DFT results

B$_2$NP [#122] | PBEsol | transverse sound velocity v$_t$ of the polycrystalline aggregate 8.320 km/s | θ$_D$ from the mean sound velocity 1333 K
Pt4Pd5Au3 [Cm] | PBEsol | transverse sound velocity v$_t$ of the polycrystalline aggregate 1.798 km/s | θ$_D$ from the mean sound velocity 243.9 K
SrBaMgPAs [#36] | PBEsol | transverse sound velocity v$_t$ of the polycrystalline aggregate 2.436 km/s | θ$_D$ from the mean sound velocity 262.9 K
ordered K$_3$AuSe$_{0.5}$S$_{1.5}$ [#146] | PBEsol | transverse sound velocity v$_t$ of the polycrystalline aggregate 1.615 km/s | θ$_D$ from the mean sound velocity 170.0 K
SnHfSi2O8 [C2/m] | PBEsol | transverse sound velocity v$_t$ of the polycrystalline aggregate 4.460 km/s | θ$_D$ from the mean sound velocity 685.7 K
InCdBiBr$_4$Cl$_2$ [#5] | PET-OMAD-S (machine-learned potential) | transverse sound velocity v$_t$ of the polycrystalline aggregate 1.088 km/s | θ$_D$ from the mean sound velocity 113.2 K
SrCa3Cd2O6 [C2] | MACE-MPA-0+D3(BJ) (machine-learned potential) | transverse sound velocity v$_t$ of the polycrystalline aggregate 3.429 km/s | θ$_D$ from the mean sound velocity 470.4 K
Al$_3$PAsSb [#156] | r²SCAN | transverse sound velocity v$_t$ of the polycrystalline aggregate 3.427 km/s | θ$_D$ from the mean sound velocity 392.3 K
CrNiSe2 [P-31m] | PBEsol (remark: not the ground state) | transverse sound velocity v$_t$ of the polycrystalline aggregate 2.002 km/s | θ$_D$ from the mean sound velocity 267.7 K
ordered Zr$_{0.5}$Ti$_{0.5}$Ta$_5$ [#12] | SevenNet-l3i5 (machine-learned potential) | transverse sound velocity v$_t$ of the polycrystalline aggregate 1.091 km/s | θ$_D$ from the mean sound velocity 139.9 K
TiTaNb2 [Pmmm] | HSE06 | transverse sound velocity v$_t$ of the polycrystalline aggregate 2.070 km/s | θ$_D$ from the mean sound velocity 267.4 K
ordered Zr$_{0.5}$Ti$_{0.5}$Zn$_5$ [#12] | HSE06 | transverse sound velocity v$_t$ of the polycrystalline aggregate 2.692 km/s | θ$_D$ from the mean sound velocity 356.7 K
Pb$_2$Sn$_2$ZnTe$_5$ [#156] | PBEsol | transverse sound velocity v$_t$ of the polycrystalline aggregate 1.715 km/s | θ$_D$ from the mean sound velocity 179.3 K
MnCo$_2$FeN [#123] | PBEsol | transverse sound velocity v$_t$ of the polycrystalline aggregate 3.949 km/s | θ$_D$ from the mean sound velocity 607.3 K
ordered In$_{0.25}$Al$_{0.75}$P$_{0.75}$Sb$_{0.25}$ [#160] | PBEsol | transverse sound velocity v$_t$ of the polycrystalline aggregate 3.189 km/s | θ$_D$ from the mean sound velocity 368.4 K
RbMgAsBr$_3$Cl$_3$ [#1] | PET-OMat-S (machine-learned potential) | transverse sound velocity v$_t$ of the polycrystalline aggregate 1.413 km/s | θ$_D$ from the mean sound velocity 146.2 K
Sc$_4$S$_2$TeSeH$_4$ [#12] | PBEsol | transverse sound velocity v$_t$ of the polycrystalline aggregate 4.176 km/s | θ$_D$ from the mean sound velocity 575.9 K
Hf$_3$TaIn$_8$ [#139] | MACE-MPA-0 (machine-learned potential) | transverse sound velocity v$_t$ of the polycrystalline aggregate 1.661 km/s | θ$_D$ from the mean sound velocity 195.6 K
CsKPdI$_4$ [#47] | HISS | transverse sound velocity v$_t$ of the polycrystalline aggregate 1.056 km/s | θ$_D$ from the mean sound velocity 96.60 K
Al$_3$As$_2$Sb [#44] | N12 | transverse sound velocity v$_t$ of the polycrystalline aggregate 3.089 km/s | θ$_D$ from the mean sound velocity 353.2 K
ordered Ga$_{0.75}$Al$_{0.25}$P$_{0.5}$Sb$_{0.5}$ [#38] | PBEsol | transverse sound velocity v$_t$ of the polycrystalline aggregate 2.865 km/s | θ$_D$ from the mean sound velocity 327.7 K
gallium monophosphide [#136] | PET-OMAD-S (machine-learned potential) | transverse sound velocity v$_t$ of the polycrystalline aggregate 2.969 km/s | θ$_D$ from the mean sound velocity 356.7 K [measured: GaP (F-43m): transverse speed of sound = 3.75 km/s; GaP (zincblende, F-43m): Debye temperature = 456 K]
Ru$_2$Ni$_4$Al$_3$Ge$_3$ [#139] | HSE06 | transverse sound velocity v$_t$ of the polycrystalline aggregate 2.963 km/s | θ$_D$ from the mean sound velocity 428.2 K
Cs2SnBrI3 [Immm] | PBEsol | transverse sound velocity v$_t$ of the polycrystalline aggregate 1.113 km/s | θ$_D$ from the mean sound velocity 102.7 K
InGaV2O8 [C2/m] | PET-OMAD-S (machine-learned potential) | transverse sound velocity v$_t$ of the polycrystalline aggregate 3.266 km/s | θ$_D$ from the mean sound velocity 465.8 K
Ba2MgP2 [Cmc21] | PBEsol | transverse sound velocity v$_t$ of the polycrystalline aggregate 2.462 km/s | θ$_D$ from the mean sound velocity 263.6 K
ordered WSi$_{0.5}$Ge$_{0.5}$ [#10] | HSE06 | transverse sound velocity v$_t$ of the polycrystalline aggregate 2.424 km/s | θ$_D$ from the mean sound velocity 329.9 K
ScGe$_2$TaO$_6$ [#38] | PBEsol | transverse sound velocity v$_t$ of the polycrystalline aggregate 2.473 km/s | θ$_D$ from the mean sound velocity 350.1 K
ordered Ga$_{0.4}$Al$_{0.6}$P$_{0.4}$Sb$_{0.6}$ [#160] | PBEsol | transverse sound velocity v$_t$ of the polycrystalline aggregate 2.876 km/s | θ$_D$ from the mean sound velocity 324.6 K
YInSe$_3$ [#11] | r²SCAN | transverse sound velocity v$_t$ of the polycrystalline aggregate 1.516 km/s | θ$_D$ from the mean sound velocity 160.7 K
WIrRh$_2$ [#63] | PET-OMat-S (machine-learned potential) | transverse sound velocity v$_t$ of the polycrystalline aggregate 3.084 km/s | θ$_D$ from the mean sound velocity 420.1 K
Ba$_6$In$_2$ON [#225] | PBEsol | transverse sound velocity v$_t$ of the polycrystalline aggregate 1.763 km/s | θ$_D$ from the mean sound velocity 183.6 K